According to RPBE ΔSCF on r2SCAN+rVV10 geometries, a surface Mo atom (bonded to H and 10 Mo, and to Si of the adsorbate; 0.1 Å above the adsorbate-free surface's top heavy atom; one of 2 alike) beside reacted SiH2I2 (split into Si (on Mo), 2 × H (on Mo) and 2 × I (on Mo)) on bare Mo(110) (coverage 0.89 per nm²) (remark: its lab check passed, but had no case like this; other products may be lower) has a Mo 3d5/2 binding energy (referenced to the Fermi level, calibrated to one measured line) of 227.76 eV and a Mo 3d5/2 CLS relative to the substrate component of -0.14 eV.